Within HSE06 ΔSCF on r²SCAN+rVV10 geometries, a Ru atom (bonded to 4 O, and to As of the surface) of intact adsorbed RuO4 on bare In0.5Ga0.5As(110) (coverage 0.69 per nm²) (remark: not checked against measurements; the alloy is an ordered stand-in; a bond of the surface opens; less sure, as electrons probably drifted into a level that the hole pulls down; less sure for a transition metal in a compound) is found to have a Ru 3d5/2 CLS relative to Ru coordinated to 4 O in an isolated RuO₄ molecule of -7.28 eV.
Within RPBE ΔSCF on r²SCAN+rVV10 geometries, a surface Ru atom (bonded to 6 Al and 4 Ru, and to Pt of the adsorbate; level with the adsorbate-free surface's top heavy atom) beside intact adsorbed Pt(MeCp)Me3 on bare RuAl(110) (coverage 1.00 per nm²) (remark: its lab check passed, but had no case like this; partly dissociated, with a bond stretched by over 18%; at best metastable, as a reacted form is lower) is found to have a Ru 3d5/2 core-level shift with respect to the substrate line of 0.08 eV.
A Ru atom (in O2Ru; bonded to 2 O, and to 3 Si of the surface) of reacted RuO4 (split into ORu (on Si) and 3 × O (on Si)) on Si(100)-(2×1) with every dimer capped by one NH₂ and one H, the NH₂ groups aligned on one side of the row (coverage 0.85 per nm²) was studied in PBEsol ΔSCF on r²SCAN+rVV10 geometries (remark: not checked against measurements; other products may be lower; less sure, as electrons probably drifted into a level that the hole pulls down; less sure for a transition metal in a compound), where its Ru 3d5/2 CLS relative to Ru coordinated to 4 O in an isolated RuO₄ molecule equals -11.38 eV.